Simulation summary

| formula | case | functional | remark | log10 of the pre-exponential factor for the reaction from the adsorbed state in s⁻¹ at 250 °C | log k (base 10, k in s⁻¹) for the surface reaction from the adsorbed state at 250 °C |
|---|---|---|---|---|---|
| bare Mo(110) surface | reaction [C4H7O]* + Ru(tmm)(CO)3 → [C4H7O]Ru(tmm)(CO)2* + CO (Ru(tmm)(CO)3 = tricarbonyl(trimethylenemethane)ruthenium) at a full inhibitor layer of butanal (bound by butanal → C4H7O* + ½ H2; 5.9 per nm²), less one molecule per cell,, A = 1.54 nm², P = 10 Pa | transition-state theory on r2SCAN+rVV10 | not checked against measurements; from a constrained structure, not a true saddle; with estimated vibrations | 10.6 | -16.3 |
| bare Ru(0001) surface | reaction HfCp2Cl2 → Hf(C5H5)2Cl* + Cl* (HfCp2Cl2 = dichlorobis(cyclopentadienyl)hafnium) at a full inhibitor layer of (dimethylamino)trimethylsilane (bound by SiMe3(NMe2) → SiC5H14N* + ½ H2; 1.9 per nm²), A = 1.57 nm², P = 10 Pa | transition-state theory on r2SCAN+rVV10 | not checked against measurements; an unconfirmed saddle; the inhibitors move aside, over an unknown barrier; with estimated vibrations | 11.6 | 6.9 |
| amorphous SiO2 with 4.1 OH/nm² | reaction [C2H3O2]* + Ru(EtCp)2 → EtCp* + [C2H3O2]Ru(EtCp) (Ru(EtCp)2 = bis(ethylcyclopentadienyl)ruthenium) at a full inhibitor layer of acetic acid (bound by AcOH + OH* → C2H3O2* + H2O; 3.4 per nm²), A = 1.45 nm², P = 10 Pa | transition-state theory on r2SCAN+rVV10 | not checked against measurements; from a constrained structure, not a true saddle; one patch of a glass that a learned potential made; the slab has a lower form; with estimated vibrations | 11.1 | -19.6 |
| pristine (100) surface of TiN | reaction [C2H5O]* + Ru(EtCp)(dmpd) → dmpd* + [C2H5O]Ru(EtCp) (Ru(EtCp)(dmpd) = (2,4-dimethylpentadienyl)(ethylcyclopentadienyl)ruthenium) at a full inhibitor layer of ethanol (bound by EtOH → C2H5O* + ½ H2; 6.7 per nm²), A = 1.78 nm², P = 10 Pa | transition-state theory on r2SCAN+rVV10 | not checked against measurements; from a constrained structure, not a true saddle; its electronic state is in doubt; with estimated vibrations | 13.6 | -46.7 |
| bare Cu(111) surface | reaction HfCpCl3 → HfCl3* + C5H5* (HfCpCl3 = trichloro(cyclopentadienyl)hafnium) at a full inhibitor layer of aniline (bound by aniline → C6H6N* + ½ H2; 5.4 per nm²), A = 1.48 nm², P = 10 Pa | transition-state theory on r2SCAN+rVV10 | not checked against measurements; a surface atom is drawn up, over an unknown barrier; from a constrained structure, not a true saddle; with estimated vibrations | 12.7 | -21.0 |
| bare W(110) | reaction Mo(NtBu)2(NMe2)2 → Mo(NtBu)(NMe2)2* + NtBu* (Mo(NtBu)2(NMe2)2 = bis(tert-butylimido)bis(dimethylamido)molybdenum) at a full inhibitor layer of butylphosphonic acid (bound by BuPO3H2 → PC4H10O3* + ½ H2; 5.4 per nm²), less one molecule per cell,, 1.48 nm² cell, gas at 10 Pa | transition-state theory on r2SCAN+rVV10 | not checked against measurements; a surface atom is drawn up, over an unknown barrier; from a constrained structure, not a true saddle; the reference layer relaxed to a lower form; the top may be a constrained point on the way into the layer; with estimated vibrations | 9.3 | -82.7 |
| a-Si3N4 with an areal density of 4.3 per nm² for NH2 and 4.3 per nm² for NH | reaction BuSH → SBu* + H* (by S-H scission, opening one of the surface's Si-N bonds; BuSH = butanethiol), A = 1.16 nm², P = 10 Pa | transition-state theory on r2SCAN+rVV10 | this method missed its lab check on sticking probabilities; its edge-sharing tetrahedra may be unusually reactive; one patch of a glass that a learned potential made; the slab has a lower form; with estimated vibrations | 12.1 | 4.0 |
| amorphous Al2O3 with 7.2 OH/nm² | reaction O-[C3H9Si]* + GaMe3 → O-GaMe2* + [C3H9Si]Me (GaMe3 = trimethylgallium) at a full inhibitor layer of (dimethylamino)trimethylsilane (bound by SiMe3(NMe2) + H* → SiC3H9* + C2H7N; 2.7 per nm²), less one molecule per cell,, A = 1.11 nm², P = 10 Pa | transition-state theory on r2SCAN+rVV10 | not checked against measurements; an unconfirmed saddle; one patch of a glass that a learned potential made; the slab has a lower form; with estimated vibrations | 13.1 | -9.3 |
| amorphous MoO3 slab with a surface OH density of 4.1 per nm², modeling the native oxide on molybdenum | reaction O-H* + HfCl4 → O-HfCl3* + HCl at a full inhibitor layer of 3-hexyne (bound by hexyne + H* → C6H11*; 2.7 per nm²), A = 1.46 nm², P = 10 Pa | transition-state theory on r2SCAN+rVV10 | not checked against measurements; from a constrained structure, not a true saddle; one patch of a glass that a learned potential made; the products lie above the transition state; with estimated vibrations | 13.1 | 5.2 |
| amorphous HfO2 with 6.7 OH/nm² | reaction O-H* + HfCp(NMe2)3 → O-Hf(C5H5)(NMe2)2* + HNMe2 (HfCp(NMe2)3 = (cyclopentadienyl)tris(dimethylamido)hafnium) at a full inhibitor layer of butanethiol (bound by BuSH + OH* → C4H9S* + H2O; 3.3 per nm²), A = 1.19 nm², P = 10 Pa | transition-state theory on r2SCAN+rVV10 | not checked against measurements; one patch of a glass that a learned potential made; with estimated vibrations | 11.7 | -2.8 |